DFT results

compound & symmetry & system & method & remark & result \\
\hline
hydroxylated monoclinic ZrO2(001), with 7.5 bridging OH per nm² & - & C atom (in C9H17N2Zr; bonded to H, 2 C and Zr; one of 5 alike) of the adsorbed product of the step O-H* + ZrCp(NMe2)3 → O-Zr(C5H5)(NMe2)2* + HNMe2, coverage 0.93 per nm² & PBEsol ΔSCF on r²SCAN+rVV10 geometries & not checked against measurements; the product may have lower forms & core-level C 1s binding-energy shift relative to C bonded to H, 2 C and Zr in gaseous ZrCp(NMe2)3 -0.35 eV \\
diamond (carbon) & - & Be–O defect pair (Be$_\text{C}$–O$_\text{C}$), charge -2, atom: C with 3 C at 1.50 to 1.51 Å and 1 Be at 1.65 Å, 1.6 Å from the defect & r²SCAN ΔSCF & such values missed their lab check; one k-point can split like atoms by about 0.3 eV & C 1s core-electron binding energy shift (ΔCEBE) relative to the pristine lattice -4.00 eV; initial-state component of the carbon 1s XPS chemical shift, referenced to the defect-free host -4.14 eV; ΔE$_B$(C 1s) due to final-state effects (vs. the pristine host) 0.14 eV \\
clean TiN(100) surface & - & C atom (in C2H5; bonded to 3 H and C) of the adsorbed product of the step AlEt3 → AlEt2* + Et*, surface concentration Γ = 0.86 nm⁻² & r²SCAN ΔSCF on r²SCAN+rVV10 geometries & not checked against measurements; the product may have lower forms & core-level C 1s binding-energy shift (relative to C bonded to 3 H and C in gaseous AlEt3, after adding the adsorbate-free surface's work function) -2.59 eV; initial-state part of the C 1s shift (relative to C bonded to 3 H and C in gaseous AlEt3, after adding the adsorbate-free surface's work function) -0.51 eV; final-state (screening) part of the C 1s shift (relative to C bonded to 3 H and C in gaseous AlEt3, after adding the adsorbate-free surface's work function) -2.08 eV \\
clean GaAs(110) surface & - & C atom (bonded to F and 2 C; one of 2 alike) of intact adsorbed hexafluorobutadiene, surface concentration Γ = 0.74 nm⁻² & r²SCAN ΔSCF on r²SCAN+rVV10 geometries & not checked against measurements; less sure, as electrons probably drifted into a level that the hole pulls down & carbon 1s core-level binding-energy shift relative to carbon bonded to 2 carbon and F in gaseous C$_4$F$_6$ -2.29 eV; final-state (screening) part of the C 1s shift (relative to C bonded to 2 C and F in gaseous C4F6) -2.08 eV \\
Co(0001) (clean surface) & - & C atom (bonded to 3 H and S) of intact adsorbed MeSO3H, surface concentration Γ = 1.19 nm⁻² & RPBE ΔSCF on r²SCAN+rVV10 geometries & not checked against measurements; at best metastable, as a reacted form is lower & core-level C 1s binding-energy shift (relative to C bonded to 3 H and S in gaseous MeSO3H, after adding the adsorbate-free surface's work function) -1.61 eV \\
pristine p(2×2)-reconstructed Ge(100) with buckled dimers & - & C atom (in C2H6N; bonded to 3 H and N; one of 2 alike) of the adsorbed product of the step Hf(NMe2)3* → Hf(NMe2)2* + NMe2* (earlier: Hf(NMe2)4 dissociates at its bond to NMe2), surface concentration Γ = 0.78 nm⁻² & r²SCAN ΔSCF on r²SCAN+rVV10 geometries & not checked against measurements; the product may have lower forms & core-level C 1s binding-energy shift relative to C bonded to 3 H and N in gaseous Hf(NMe2)4, a mean over 8 such atoms -0.77 eV; initial-state term of the C 1s BE shift, ref. C bonded to 3 H and N in gaseous Hf(NMe2)4 (average of 8 such atoms) 0.91 eV; ΔBE_final(C 1s) vs. gas-phase TDMAHf, C with 3 H and N neighbours, mean over 8 such atoms -1.68 eV \\
am-Al$_2$O$_3$ with a surface F concentration of 7.2 at./nm² & - & C atom (bonded to H, 2 C and Pt, and to Al of the surface) of intact adsorbed Pt(MeCp)Me3, surface concentration Γ = 0.90 nm⁻² & HSE06 ΔSCF on r²SCAN+rVV10 geometries & not checked against measurements; one small patch, and a learned potential made the glass; the surface is metastable, as it has a lower form & core-level C 1s binding-energy shift (relative to C bonded to H, 2 C and Pt in gaseous Pt(MeCp)Me3, 1.43, 1.43 and 2.33 Å from its heavy neighbours) 0.81 eV \\
4H-silicon carbide & - & As–Mg defect pair (As$_\text{Si}$–Mg$_\text{Si}$), 4H polytype, charge -1, on the Si site with 4 C at 1.88 to 1.89 Å, atom: C with 2 Si at 1.83 to 1.84 Å, 1 As at 1.85 Å and 1 Mg at 2.09 Å, 1.8 Å from the defect & HSE06 ΔSCF on r²SCAN geometries & such values missed their lab check & carbon 1s core-electron binding energy minus its value at the same site in the defect-free lattice -0.81 eV; C 1s core-level binding energy shift relative to the average over C sites in the perfect crystal -0.83 eV \\
(0001) face of beta-Si$_3$N$_4$ bearing 6.0 NH$_2$ and 6.0 NH species per square nanometre & - & C atom (in C5HF6O2, which has no bond to the surface; bonded to O and 2 C; one of 2 alike) of reacted hexafluoroacetylacetone (enol) (split into C5HF6O2 (with no bond to the surface) and H (on N)), surface concentration Γ = 0.67 nm⁻² & HSE06 ΔSCF on r²SCAN+rVV10 geometries & not checked against measurements; other products may be lower; less sure, as electrons probably drifted into a level that the hole pulls down & core-level C 1s binding-energy shift (relative to C bonded to O and 2 C in gaseous Hhfac, a mean over 2 such atoms) -3.40 eV \\
Rh(111) (clean surface) & - & C atom (bonded to H, C and Co, and to 2 Rh of the surface) of intact adsorbed dicobalt hexacarbonyl tert-butylacetylene, surface concentration Γ = 1.01 nm⁻² & RPBE ΔSCF on r²SCAN+rVV10 geometries & not checked against measurements; partly dissociated, with a bond stretched by over 18%; at best metastable, as a reacted form is lower & core-level C 1s binding-energy shift (relative to C bonded to H, C and 2 Co in gaseous CCTBA, after adding the adsorbate-free surface's work function) -1.07 eV \\
Ru(0001), with a full layer of H in fcc hollows & - & C atom (bonded to 2 H and 2 C; one of 2 alike) of intact adsorbed BuNH2, coverage 0.99 per nm² & PBEsol ΔSCF on r²SCAN+rVV10 geometries & not checked against measurements; the hole is probably overscreened in this small cell & core-level C 1s binding-energy shift (relative to C bonded to 2 H and 2 C in gaseous BuNH2, a mean over 2 such atoms, after adding the adsorbate-free surface's work function) -0.68 eV \\
Ir(111) surface with a 1/4 ML (2×2) oxygen overlayer in fcc hollow sites & - & C atom (bonded to H and 2 C, and to Ir of the surface; one of 4 alike) of intact adsorbed aniline, surface concentration Γ = 0.98 nm⁻² & PBEsol ΔSCF on r²SCAN+rVV10 geometries & not checked against measurements; a bond of the surface opens & core-level C 1s binding-energy shift (relative to C bonded to H and 2 C in gaseous aniline, a mean over 4 such atoms, after adding the adsorbate-free surface's work function) 0.25 eV \\
α-cristobalite SiO$_2$(101) with 4.9 Q³ silanols/nm² & - & C atom (in a molecule with no bond to the surface; bonded to 2 H, C and Ru) of intact adsorbed RuCpEt(CO)2, surface concentration Γ = 0.61 nm⁻² & r²SCAN ΔSCF on r²SCAN+rVV10 geometries & not checked against measurements & core-level C 1s binding-energy shift (relative to C bonded to 2 H, C and Ru in gaseous RuCpEt(CO)2) 0.24 eV; initial-state part of the C 1s shift (relative to C bonded to 2 H, C and Ru in gaseous RuCpEt(CO)2) 0.79 eV; final-state (screening) part of the C 1s shift (relative to C bonded to 2 H, C and Ru in gaseous RuCpEt(CO)2) -0.55 eV \\
HZO & #7 & C–Y defect pair (C$_\text{O}$–Y$_\text{Zr}$), polar orthorhombic phase, Hf and Zr in alternate (001) planes, charge +1, on the O site with 2 Zr at 2.04 to 2.16 Å and 1 Hf at 2.13 Å, atom: C with 2 O at 1.49 to 1.50 Å, 2 Hf at 2.11 to 2.33 Å and 1 Y at 2.60 Å, part of the defect & r²SCAN ΔSCF & such values missed their lab check & C 1s binding energy minus that of carbon substituting for oxygen in charge state -2 5.27 eV; initial-state contribution to the C 1s core-level shift relative to substitutional C on the O site in charge state -2 4.67 eV; final-state contribution to the C 1s core-level shift relative to C on the O site in charge state -2 0.60 eV \\
bare zinc-blende ZnS(110) & - & C atom (bonded to 3 H and C) of intact adsorbed EtSH, surface concentration Γ = 0.82 nm⁻² & r²SCAN ΔSCF on r²SCAN+rVV10 geometries & not checked against measurements & shift in carbon 1s binding energy from that of C bonded to 3 H and C in ethyl mercaptan vapor -0.31 eV; initial-state part of the C 1s shift (relative to C bonded to 3 H and C in gaseous EtSH) 0.85 eV; final-state (screening) part of the C 1s shift (relative to C bonded to 3 H and C in gaseous EtSH) -1.16 eV \\
OH-terminated amorphous HfO$_2$ (6.7 OH nm⁻²) & - & C atom (in C8H24N4Ta; bonded to 3 H and N; one of 8 alike) of the adsorbed product of the step O-H* + Ta(NMe2)5 → O-Ta(NMe2)4* + HNMe2, surface concentration Γ = 0.84 nm⁻² & r²SCAN ΔSCF on r²SCAN+rVV10 geometries & not checked against measurements; one small patch, and a learned potential made the glass; the product may have lower forms & C 1s XPS binding-energy shift relative to C bonded to 3 H and N in gas-phase pentakis(dimethylamino)tantalum -0.26 eV; initial-state part of the C 1s shift (relative to C bonded to 3 H and N in gaseous Ta(NMe2)5) 0.52 eV; final-state (screening) part of the C 1s shift (relative to C bonded to 3 H and N in gaseous Ta(NMe2)5) -0.78 eV \\
W(110) (clean surface) & - & C atom (in CH3; bonded to 3 H, and to 3 W of the surface) of reacted SiMe3(NHSiMe3) (split into C5H16NSi2 (on W) and CH3 (on W)), surface concentration Γ = 0.88 nm⁻² & RPBE ΔSCF on r²SCAN+rVV10 geometries & not checked against measurements; other products may be lower & core-level C 1s binding-energy shift (relative to C bonded to 3 H and Si in gaseous SiMe3(NHSiMe3), after adding the adsorbate-free surface's work function) -0.41 eV \\
Ta(110) (clean surface) & - & C atom (in C2H4; bonded to 2 H and C, and to 2 Ta of the surface; one of 2 alike) of the adsorbed product of the step Et* → CH2=CH2* + H* (earlier: Et is adsorbed alone), surface concentration Γ = 0.81 nm⁻² & r²SCAN ΔSCF on r²SCAN+rVV10 geometries & not checked against measurements; the product may have lower forms & work-function-corrected C 1s BE shift (adsorbate-free surface Φ added) relative to C bonded to 3 H and C in gas-phase C$_2$H$_6$ -1.76 eV; carbon 1s binding energy shift excluding final-state relaxation (measured from C with 3 H and one C as bonded neighbours in C$_2$H$_6$ vapour, aligned to the vacuum level by adding the adsorbate-free work function) 2.11 eV; core-hole relaxation part of the work-function-corrected ΔE$_B$(C 1s) w.r.t. C attached to 3 H and C in gas-phase C$_2$H$_6$ (adsorbate-free surface's φ added) -3.87 eV \\
clean anatase TiO$_2$(101) surface & - & C atom (bonded to 3 H and N; one of 6 alike) of intact adsorbed SiH(NMe2)3, surface concentration Γ = 0.86 nm⁻² & HSE06 ΔSCF on r²SCAN+rVV10 geometries & not checked against measurements; at best metastable, as a reacted form is lower & C 1s CLS (ref.: C bonded to 3 H and N in SiH(NMe2)3 gas) -0.23 eV \\
SiO2 on the polar faces of 4H-SiC & - & C atom (bonded to 3 C at 1.52 to 1.56 Å; 0.5 Å from the defect's centre; 5.7 Å into the 4H-SiC from the interface at the Si face (0001) of 4H-SiC) at a Si vacancy (charge +1; spin moment 1 μB; 5.8 Å into the 4H-SiC from the interface at the Si face (0001) of 4H-SiC) in a stack & HSE06 ΔSCF & atoms' shifts narrowly missed their lab check; one small model of the interface; the mean of any spin-split line; atoms move off their sites & C 1s core-level shift relative to the same atom in the defect-free structure 2.42 eV \\
H-covered Si(100)-p(2×1) with all dimers doubly occupied (one H per dimer Si) & - & C atom (in C5H12CuNO; bonded to 3 H and C) of the adsorbed product of the step Si-H* + Cu(dmap)2 → Si-Cu(dmap)* + Hdmap (dmap = 1-dimethylamino-2-propoxo), surface concentration Γ = 0.85 nm⁻² & HSE06 ΔSCF on r²SCAN+rVV10 geometries & not checked against measurements; the product may have lower forms & carbon 1s core-electron binding energy shift (ΔCEBE) from C bonded to 4 H in gaseous CH$_4$ -1.70 eV \\
pristine (010) facet of Pnma NiSi (smallest lattice constant b) & - & C atom (in C6H7; bonded to 3 C, and to Ni of the surface) of reacted Pt(MeCp)Me3 (split into C2H6Pt (on Ni and Si), C6H7 (on Ni and Si) and CH3 (on Si)), surface concentration Γ = 0.89 nm⁻² & RPBE ΔSCF on r²SCAN+rVV10 geometries & not checked against measurements; the thin slab distorts; the surface is metastable, as it has a lower form; other products may be lower & core-level C 1s binding-energy shift (relative to C bonded to 3 C and Pt in gaseous Pt(MeCp)Me3, after adding the adsorbate-free surface's work function) -1.39 eV \\
bare C54-phase TiSi$_2$(001) & - & C atom (bonded to 3 H and C; one of 2 alike) of intact adsorbed iPrOH, surface concentration Γ = 0.64 nm⁻² & r²SCAN ΔSCF on r²SCAN+rVV10 geometries & not checked against measurements; the thin slab distorts; the surface is metastable, as it has a lower form; the hole is probably overscreened in this small cell & core-level C 1s binding-energy shift (relative to C bonded to 3 H and C in gaseous iPrOH, a mean over 2 such atoms, after adding the adsorbate-free surface's work function) -0.67 eV; final-state (screening) part of the C 1s shift (relative to C bonded to 3 H and C in gaseous iPrOH, a mean over 2 such atoms, after adding the adsorbate-free surface's work function) -1.71 eV \\
clean RuAl(110) surface & - & C atom (bonded to H and 2 C, and to 2 Ru of the surface) of intact adsorbed CoCp2, surface concentration Γ = 1.00 nm⁻² & r²SCAN ΔSCF on r²SCAN+rVV10 geometries & not checked against measurements; partly dissociated, with a bond stretched by over 18%; may be in another magnetic state; at best metastable, as a reacted form is lower & work-function-corrected C 1s binding energy shift vs. C with 4 bonded H neighbours in CH$_4$ vapour (Φ of the adsorbate-free surface added) -1.32 eV; initial-state C 1s binding energy shift (vs. C bound to 4 H in gaseous CH$_4$, work function of the adsorbate-free surface added) 3.17 eV; final-state (FS) term of the C 1s CLS (ref. C bound to 4 H in CH$_4$ gas, adsorbate-free surface WF added) -4.49 eV \\
Al(111) (clean surface) & - & C atom (in C6H5CoO; bonded to O and Co) of the adsorbed product of the step CoCp(CO)2 → Co(C5H5)(CO)* + CO*, surface concentration Γ = 0.91 nm⁻² & r²SCAN ΔSCF on r²SCAN+rVV10 geometries & not checked against measurements; the product may have lower forms & C 1s CLS (ref. C bonded to O and Co in gaseous Co(C5H5)(CO)2, work function of the adsorbate-free surface added) -2.38 eV; initial-state part of the C 1s shift (relative to C bonded to O and Co in gaseous CoCp(CO)2, after adding the adsorbate-free surface's work function) 0.55 eV; final-state (screening) part of the C 1s shift (relative to C bonded to O and Co in gaseous CoCp(CO)2, after adding the adsorbate-free surface's work function) -2.93 eV \\
bare wurtzite ZnO(10-10) & - & C atom (bonded to 2 H, O and C) of intact adsorbed EtOH, coverage 0.75 per nm² & PBEsol ΔSCF on r²SCAN+rVV10 geometries & not checked against measurements & C 1s core-electron binding-energy shift referenced to the C with 2 H, O and C neighbours in gas-phase EtOH -0.41 eV \\
bare Cu(111) & - & C atom (in C4H10AlO; bonded to 3 H and Al) of the adsorbed product of the step AlMe2(OiPr) → AlMe(OiPr)* + Me*, coverage 1.14 per nm² & r²SCAN ΔSCF on r²SCAN+rVV10 geometries & not checked against measurements; the product may have lower forms; the hole is probably overscreened in this small cell & C 1s core-level shift vs. C bonded to 3 H and Al in gaseous AlMe2(OiPr) (adsorbate-free surface work function added) -1.08 eV; final-state (screening) part of the C 1s shift (relative to C bonded to 3 H and Al in gaseous AlMe2(OiPr), after adding the adsorbate-free surface's work function) -1.94 eV \\
gaseous tetramethyltin (SnMe4) & - & C atom (bonded to 3 H and Sn; one of 4 alike), free gas-phase molecule & all-electron r²SCAN ΔSCF on r²SCAN+rVV10 geometries & - & carbon 1s core-electron binding energy shift (ΔCEBE) from C bonded to 4 H in gaseous CH$_4$ -1.27 eV \\
bare (010) face of beta-Ga$_2$O$_3$ & - & C atom (bonded to 2 C and O) of intact adsorbed hexafluoroacetylacetone (enol), surface concentration Γ = 0.73 nm⁻² & r²SCAN ΔSCF on r²SCAN+rVV10 geometries & not checked against measurements; the surface is metastable, as it has a lower form; at best metastable, as a reacted form is lower; a bond of the surface opens & C 1s core-level shift (CLS) with respect to the C atom of the free Hhfac molecule that is bonded to O and 2 C and lies 1.31, 1.36 and 1.52 Å from its heavy neighbours -1.36 eV; initial-state part of the C 1s shift (relative to C bonded to O and 2 C in gaseous Hhfac, 1.31, 1.36 and 1.52 Å from its heavy neighbours) -0.22 eV; final-state (screening) part of the C 1s shift (relative to C bonded to O and 2 C in gaseous Hhfac, 1.31, 1.36 and 1.52 Å from its heavy neighbours) -1.14 eV \\